Calculations on Au6Ti in C2/m with DFT (r2SCAN) yield a D_calc of 16.99 g/cm³, an E_compound − E_competing phases of 10 meV/atom, a cohesive energy Ec of 3.81 eV per atom and a D(EF) of 0.33 per eV per atom. Calculations on Y6Co13Cu5 in R-3m with DFT (r2SCAN) yield a computed bandgap of 0.00 eV. Calculations on VNi2Si in P63/mmc with DFT (r2SCAN) yield a net magnetization of 0.00 μB/atom. Calculations on Mo2ZrO7 in Cmmm with r2SCAN+rVV10 (remark: the magnetic order is undecided) yield a net magnetization of 0.00 μB/atom. With PBEsol+DMFT at 600 K with a fixed double counting, paramagnetic, we obtain for PtFe4 in R-3m (double counting: fixed, bands: pbesol, kelvin: 600) a DMFT gap in the paramagnetic phase of 0.0 eV, a maximum persistent local magnetic moment along one axis in the paramagnetic state (DMFT) of 2.37 μ_B and a highest DMFT-calculated instantaneous local moment along the quantization axis of 2.66 μ_B. With DFT (r2SCAN), we obtain for barium dimolybdate (BaMo2O7) in P21/c (no spin) a formation energy from the elements of -2.46 eV per atom. Calculations on cobalt trifluoride (CoF3) in C2/m with hybrid DFT (HSE06) yield a net magnetization of 0.00 μB/atom. Calculations on ScFeGeSe5 in P-1 with r2SCAN+rVV10 yield a computed minimum direct band gap of 0.73 eV.